Calculated properties

[r²SCAN+rVV10] bare Ru(0001), band of the C-H stretch of CH3 bonded to N (the lower in wavenumber of 2 such; 2 modes per cell) at the reacting site before the step NMe2* + H* → HNMe2 (earlier: HNMe2 dissociates at a bond to H), 1.0 nm² cell (remark: such values missed their lab check in r2SCAN+rVV10): intensity-weighted band centre (harmonic) = 2795 1/cm, 0→1 transition wavenumber (Morse oscillator estimate) = 2643 1/cm, harmonic frequency with H replaced by D = 2033 1/cm
[HSE06-D3//r²SCAN+rVV10] MeSH adsorbed on β-Si3N4(0001) with 6.0 F and 6.0 NH per nm², coverage 0.67 per nm², intact (remark: not checked against measurements): adsorption energy, negative when adsorption is favourable = -0.47 eV
[LDA] Mg/Nb co-doped rocksalt GaN with 4.17% Mg and 2.08% Nb on the cation sites, stress-free, one quasi-random Ga45Mg2NbN48 cell (remark: not checked against measurements): a = 4.194 Å
[r²SCAN] non-crystalline In-Zn oxide of metal composition In:Zn = 1:3, O atom (bonded to 4 Zn; 3.67 Å from the defect) at interstitial H (charge -1; as a hydroxyl; nearest metals Zn at 2.4 Å, In at 2.5 Å, Zn at 2.6 Å, In at 2.6 Å and Zn at 2.8 Å) (remark: such values missed their lab check; a learned potential made the glass; metals trap two of the electrons, and in HSE06 such forms are almost never as stable as charge +1; includes a lasting rearrangement of the glass): ¹⁷O quadrupolar coupling constant C_Q = -2.66 MHz, asymmetry parameter η of the electric field gradient tensor = 0.53
[optB86b-vdW on r²SCAN geometries] Al3Sc (space group Pm-3m), In on Sc's site, rich limits set by the pure elements or spontaneous vacancies, ignoring other compounds (remark: not checked against measurements): solution energy of In under Al-rich conditions, relative to bulk In = 1.61 eV, solution energy of In under Sc-rich conditions, relative to bulk In = 3.53 eV
[r²SCAN] monoclinic HfO2 (space group P21/c), Y on Hf's site next to interstitial H, charge 0, C1 symmetry, local vibrational mode: the 2nd highest of 2, a bend or wag of H across its bond to O: KE(defect H)/KE(mode) = 0.86, fractional contribution to the kinetic energy of the mode from one oxygen atom located 0.98 Å from the defect hydrogen = 0.07
[ωB97M-V//r²SCAN+rVV10] AlMe3 adsorbed on a free monolayer of MoS2, coverage 0.72 per nm², intact (remark: not checked against measurements): adsorption energy referenced to ½ (AlMe3)2 = -0.13 eV
[transition-state theory on r²SCAN+rVV10] ZrSiO₄ in non-crystalline form, reaction Zr-O + H2O → Zr-OH + H-O of one molecule with one Zr-O bond, at one 1.99 Å bond picked as typical, with the attacked Zr bonded to 8 O, and the leaving O to 1 Si and 1 Zr at an angle of 160° to the bond (remark: not checked against measurements; a learned potential made the glass; other bonds change too; may be several orders of magnitude too high; the search is unsure in glasses with a metal; rough, as the saddle's unstable mode wasn't resolved; the attacked bond doesn't fully break; a higher saddle may lie on the way; no tunnelling or back reaction): log10 of the rate in s⁻¹, normalized per bond, at the equilibrium gas loading for 1 bar and 25 °C = -29.7
[HSE06 + Boltzmann transport with a constant mean free path] AlTi₄N₃ MAX phase, r2SCAN structure (remark: the same calculation in r2SCAN missed its lab check; a component's sign depends on the scattering that is assumed): ordinary Hall effect (OHE) coefficient in a weak a-axis magnetic field at 295 K (negative for electrons) = 8.13 ×10⁻¹⁰ m³/C, low-field ordinary Hall coefficient RH at 295 K for B ∥ c = 7.83 ×10⁻¹⁰ m³/C, directional mean of the ordinary Hall coefficient for ωcτ ≪ 1 at 295 K (RH < 0 for electrons) = 8.03 ×10⁻¹⁰ m³/C
[r²SCAN] CdTe (space group F4̄3m), intrinsic-type stacking fault on the (111) plane, under 3% tensile strain along the plane's normal, counting the work against that constant stress: expansion normal to the fault plane = 0.014 Å, change in electron potential energy across the fault in the direction of the cation face = 0.010 eV
[B3LYP-D4/C-PCM with no outer waters] aqueous [Al(SO4)(OH)(H2O)4], octahedral, singlet, ligand bound by 1 sulfuryl O; ligand, in any protonation state: sulfate: bond length from Al to the ligand's sulfuryl O = 1.874 Å, r(Al-OH) = 1.774 Å, r_min(Al–O_water) = 1.960 Å, length of the longest aluminum–water bond = 1.981 Å
[PBE0-D3(BJ)//ωB97X-D3(BJ)] the gas-phase ion-pair formation e⁻ + SnH(NH2)3 → Sn(NH2)3⁺ + H⁻ + e⁻ (remark: not checked against measurements; a structure keeps a stray imaginary mode): thermodynamic threshold energy at 0 K = 8.84 eV
[harmonic transition-state theory on rev-vdW-DF2] reaction Mo(N(CH3)2)4* → Mo(N(CH3)2)3* + N(CH3)2* on Mo(110) precovered with 9.1 NH per nm², 1.75 nm² cell (remark: this method missed its lab check on clean surfaces' barriers; the barrier may be too high, as the path starts above the reactants' lowest state; the layer rearranges into a higher form than its reference, and a lower one may exist; may be too fast, as any rise to the separated fragments isn't counted): log₁₀ of the reaction probability per gas-surface collision at 300 °C, without blocking by the layer = -6.0
[rev-vdW-DF2] surface reaction cyclo[CH(SiH)CHCHCHCH](ads) → Cp(ads) + SiH(ads) on Si-terminated hexagonal MoSi₂(101̄1): d(Si–C) at the transition state for the bond being cleaved = 2.89 Å, magnitude of the imaginary frequency at the transition state in the rigid-slab approximation = 114 1/cm, net charge on the adsorbate at the saddle point (Bader partitioning) = -0.83 e, ZPVE correction to the forward barrier height = -0.05 eV
[HSE06] ordered Hf₀.₅Zr₀.₅O₂ (space group P1̄), Si_{O}, an ordered alloy, on the 2i site with 1 Hf + 2 Zr + 1 O neighbours at a mean 2.20 Å, with the pure elements as reservoirs (remark: not checked against measurements): midgap formation energy = 5.45 eV, stable charge state q at midgap EF = 4 e, formation energy at the VBM for charge state +4 = -5.44 eV, formation energy at the VBM for charge state +2 = 1.29 eV, formation energy at the VBM for charge state 0 = 9.95 eV, formation energy at the VBM for charge state -2 = 19.32 eV
[r²SCAN] 4H-SiC, V_{Si}-mediated Sb_{Si} diffusion, path: the lowest for long-range travel within one plane, charge +1 (remark: not checked against measurements): migration barrier Em = 5.92 eV